First-principles data

Calculations on MgCd3Te4 (space group P-43m) with DFT-PBEsol yield a highest zone-centre vibration of the computed cell of 244.5 cm⁻¹ and an energy of mixing from CdTe and MgTe in the F-43m structure of 2.335 meV/atom.

With SevenNet-l3i5 (machine-learned potential), we obtain for SrLaAu2Sn2 (space group C2/m) a highest zone-centre vibration of the computed cell of 140.7 cm⁻¹.

Calculations on MgMnPt2 (space group Pmmm) (at 4.5 GPa) with SevenNet-0 (machine-learned potential) yield a highest zone-centre vibration of the computed cell of 273.8 cm⁻¹.

Calculations on InGa3As2P2 (space group Amm2) with DFT-PBEsol yield a highest zone-centre vibration of the computed cell of 338.0 cm⁻¹.

Calculations on Ca2PtAu5Al4 (space group Cmmm) with DFT-HSE06 yield a highest zone-centre vibration of the computed cell of 347.3 cm⁻¹.

Calculations on Be4TeO3 (space group Amm2) with DFT-PBEsol yield a highest zone-centre vibration of the computed cell of 897.2 cm⁻¹.

Calculations on indium monotelluride (space group P-1) with r2SCAN+D3(BJ) yield a highest zone-centre vibration of the computed cell of 194.1 cm⁻¹.

Calculations on Ag2ZnSnS4 (space group I-42m) with DFT-PBEsol yield a highest zone-centre vibration of the computed cell of 329.4 cm⁻¹.

Calculations on SrPbO2 (space group P4mm) with vdW-DF3-opt1 yield a highest zone-centre vibration of the computed cell of 415.3 cm⁻¹.

Calculations on tungsten trifluoride (space group C2/m) with r2SCAN+rVV10 yield a highest zone-centre vibration of the computed cell of 606.5 cm⁻¹.

With SevenNet-0 (machine-learned potential), we obtain for CoRu3 (space group P4/mmm) a highest zone-centre vibration of the computed cell of 191.8 cm⁻¹.

With PET-OMat-S (machine-learned potential), we obtain for HgCd2Se3 (space group Cc) a highest zone-centre vibration of the computed cell of 175.3 cm⁻¹.

With MACE-MPA-0 (machine-learned potential), we obtain for ScInO3 (space group Pmn2_1) a highest zone-centre vibration of the computed cell of 606.1 cm⁻¹.

Calculations on YW5 (space group P2/m) with PET-MAD-S 1.6 (machine-learned potential) yield a highest zone-centre vibration of the computed cell of 259.9 cm⁻¹.

Calculations on Ba4ZnCd (space group P2/m) with PET-MAD-S 1.6 (machine-learned potential) yield a highest zone-centre vibration of the computed cell of 96.13 cm⁻¹ and an energy of mixing from Ba2Zn and Ba2Cd in the I4/mmm structure of 9.395 meV/atom.

With DFT-PBEsol, we obtain for GePb3SiC4Sn (space group P1) a highest zone-centre vibration of the computed cell of 700.8 cm⁻¹ and an energy of mixing from GeSi4C4Sn and GePb4C4Sn in the I-4 structure of 12.68 meV/atom.

With SevenNet-0 (machine-learned potential), we obtain for Ba4SiGeO8 (space group Pmn2_1) a highest zone-centre vibration of the computed cell of 857.0 cm⁻¹.

Calculations on NaLi2Se2S7 (space group Imm2) with MACE-MPA-0 (machine-learned potential) (remark: doubtful: it relaxed to a cell whose proportions differ from the given one's by over 8%) yield a highest zone-centre vibration of the computed cell of 444.4 cm⁻¹ and an energy of mixing from NaLi2Se9 and NaLi2S9 in the Imm2 structure of 12.17 meV/atom.

With DFT (LDA), we obtain for Pb2Sn2Se3Te (space group Cm) a highest zone-centre vibration of the computed cell of 138.4 cm⁻¹.

Calculations on Ba8P4SO (space group C2/m) with DFT-PBEsol yield a highest zone-centre vibration of the computed cell of 347.5 cm⁻¹.

Calculations on MnInSi (space group Pmmm) with PET-OMat-S (machine-learned potential) yield a highest zone-centre vibration of the computed cell of 287.3 cm⁻¹.

Calculations on scheelite-type scandium vanadate with DFT-r2SCAN yield a highest zone-centre vibration of the computed cell of 838.6 cm⁻¹.

With DFT-PBEsol, we obtain for ZnCdTe2 (space group Cm) a highest zone-centre vibration of the computed cell of 179.3 cm⁻¹.

Calculations on H6O2ICl (space group R3m) with HSE06+D3 yield a highest zone-centre vibration of the computed cell of 3096 cm⁻¹ and an energy of mixing from H3OI and H3OCl in the R3m structure of 7.599 meV/atom.